Calculated properties

1. Ge4 S1 Se3 (Pmn2_1): G0W0@r2SCAN (with r2SCAN's spin-orbit coupling added) smallest direct bandgap in single-shot GW (G₀W₀) with spin–orbit effects 1.02 eV, computed energy of the minimum direct gap above Eg in G₀W₀ with SO coupling 0.02 eV
2. kesterite Ag2ZnGeS4 (I-4): G0W0 with spin-orbit coupling computed E_gap 2.20 eV; vs expt.: Ag2ZnGeS4 (phase not stated): band gap = 2.5 eV (powder)
3. Sr2(CN2)F2 (P-3m1): HSE06 computed E_gap 5.05 eV
4. CuPt-ordered In2SbAs (R3m), (10-11) surface: r2SCAN+rVV10 surface energy γ 0.68 J/m^2
5. Ag2 Al1 Cd1 Te4 (I-42m), without spin polarization: r2SCAN+rVV10 volume per atom 31.4 Å³ per atom
6. VAl5 (P6322), (10-11) surface: r2SCAN surface energy γ 1.43 J/m^2
7. Cu1 Sb1 Se1 (C2/m): r2SCAN+rVV10 net magnetization 0.00 Bohr magnetons per atom
8. Br12 Cu5 Na1 (P-1): r2SCAN+rVV10 net magnetization 0.00 Bohr magnetons per atom
9. (21-34) Mg3 Mo1 O6 surface (R-3): r2SCAN+U surface energy γ 1.21 J/m^2
10. Ni2 Sn1 U2 (P4/mbm): r2SCAN net magnetization 0.00 Bohr magnetons per atom
11. Cs1 Cu1 Se1 (Pmma): r2SCAN, without spin-orbit coupling, over all directions CBM effective mass 0.37 m_0
12. (130) In4 Mg1 Ni1 surface (Cmcm), without spin polarization: r2SCAN workfunction 3.98 eV